DFT results

DFT (PBE) gives BiSbO4 (Cmmm) (+2.4% uniaxial strain along [001]) a maximum first-shell bond length around antimony of 2.124 angstrom and an avg. transverse strain εT of -0.736 %. PET-MAD-S 1.6 (machine-learned potential) predicts that alpha-MgSO4 (-2.25% uniaxial strain along [010]) has an E_strain of 2.108 meV atom⁻¹ and a uniaxial stress (tension positive) of -2.726 GPa. GLLB-SC gives Zn3SSeTe (P3m1) an electron band mass of 0.13 m_0. GW (G₀W₀@PBE) gives Hf2ZrTiO8 (P2) a calculated direct gap Eg,dir of 4.754 eV. GFN1-xTB (tight binding) gives a sheet of WSSe (+1.6% biaxial strain in its plane) an E_strain of 6.179 meV atom⁻¹ and a mean in-plane 2D stress (positive = tensile) of 1.965 N/m. DFT (PBE) predicts that FeCuC2O6 (R-3) (on the lattice of MnFeC2O6) has a mean distance to the closest neighbouring atom of 1.476 angstrom and an average distance from the Cu site to its 6 nearest neighbors of 2.264 angstrom. DFT (PBE) predicts that Sn3Ge3As8 (R3) has a cell volume per atom of 26.1 A^3/atom. SevenNet-l3i5 (machine-learned potential) gives Zn2FeSi (Fm-3m) (remark: not the ground state; without LO-TO splitting) a highest phonon wavenumber at q = 0 (without LO–TO splitting) of 246 1/cm. DFT (PBEsol) predicts that AlLaS3 (I-4m2) (on the lattice of LaAlSe3) (remark: doubtful) has an elastic modulus C44 of 11.67 GPa. HSE06@PBE gives Al2Ga3BN6 (P3m1) a calculated direct gap Eg,dir of 3.979 eV. PBE+U gives InEu2Si2 (P4/mbm) a total magnetic moment per atom of 0.00 μB per atom. r2SCAN meta-GGA predicts that RbZnCO3F (P-6m2) (on the lattice of KZnCO3F) has a calculated energy band gap of 2.02 eV. PET-OMat-S (machine-learned potential) gives RuAsP (Pmn2_1) a ΔHf of -0.48 eV/atom. DFT (PBEsol) predicts that Al2GaP2Sb (P3m1) has a bulk modulus B of 70 GPa. PET-MAD-S 1.6 (machine-learned potential) predicts that TaSiCSn (P3m1) has a cell volume per atom of 16.7 A^3/atom. DFT (PBE) predicts that Co3InSnS2 (R-3m) (+0.75% shear strain between [11-20] and [0001]) has a mean distance to the closest neighbouring atom of 2.315 angstrom, a minimum first-shell coordination distance d_min of S of 2.163 angstrom and a maximum first-shell bond length around sulfur of 2.168 angstrom. PW91 predicts that InGa2Al3N6 (Cm) (at 16 GPa) (remark: doubtful) has a reciprocal of the direction-averaged inverse hole effective mass of 0.800 m_0. DFT (PBE) predicts that a sheet of WSe2 (-1% biaxial strain in its plane) has an electron affinity (EA) of 3.42 eV. r2SCAN meta-GGA gives NbPF (Cmmm) (remark: doubtful: it includes the strain energy of another functional's geometry) a ΔHf of -1.32 eV/atom. r2SCAN meta-GGA gives Mg6SeTe5 (Cmmm) a cell volume per atom of 25.4 A^3/atom. DFT (PBEsol) predicts that Pd3CoSi4 (Pm) (-1.2% biaxial strain in the (001) plane) has a density of states at the Fermi level of 0.278 states/eV per atom, an E_strain of 3.345 meV atom⁻¹ and an average in-plane stress (tensile positive) of -3.212 GPa. DFT (PBEsol) predicts that ordered CdS0.25Se0.5Te0.25 (P3m1) (+1% biaxial strain in the (0001) plane) has a cell parameter a of 4.374 angstrom, a unit-cell parameter c of 14.03 angstrom, a ρ of 5.480 g/cc, a mean distance to the closest neighbouring atom of 2.626 angstrom, a minimum first-shell coordination distance d_min of Se of 2.634 angstrom and a maximum first-shell bond length around selenium of 2.656 angstrom. MACE-MPA-0+D3(BJ) (machine-learned potential) predicts that ordered WS0.25Se1.75 (P3m1) (-3% uniaxial strain along [11-20], other dimensions held) has an E_strain of 12.31 meV atom⁻¹ and a uniaxial stress (tension positive) of -6.715 GPa. HSE06@PBE predicts that ordered GaSe0.75S0.25 (P3m1) (-2% biaxial strain in the (0001) plane) has a calculated energy band gap of 1.96 eV. WC gives TiPt (Pm-3m) (on the lattice of NiTi) a calculated energy band gap of 0.00 eV. DFT (PBEsol) predicts that Ni4ZrCe (F-43m) (+3% uniaxial strain along [111]) has a density of states N(E) averaged over approximately EF ± 0.2 eV of 1.511 states/eV per atom, an E_strain of 6.842 meV atom⁻¹ and a uniaxial stress (tension positive) of 5.165 GPa. GW (G₀W₀@PBE) predicts that NaYF4 (R-3m) has a calculated direct gap Eg,dir of 10.12 eV. PET-MAD-S 1.6 (machine-learned potential) gives MoVZrSi6 (P2) (+1.6% biaxial strain in the (001) plane) a cell volume per atom of 14.3 A^3/atom. PBE+D3(BJ) gives Si4CGe3 (Amm2) (+1.6% uniaxial strain along [010]) a cell volume per atom of 18.4 A^3/atom. DFT (PBE) gives Ta2C (P-31m) a density of states N(E) averaged over approximately EF ± 0.2 eV of 0.367 states/eV per atom. HSE06@PBE gives epsilon-GaSe a calculated direct gap Eg,dir of 1.522 eV. In the lab, it shows a smallest direct gap of 2.03 eV (ε, single crystal, 300 K, from excitonic lineshape fit to absorption edge, E perpendicular to c, optical absorption). DFT (PBE) predicts that MoZrTi2S8 (C2/m) has a density of states N(E) averaged over approximately EF ± 0.4 eV of 0.405 states/eV per atom.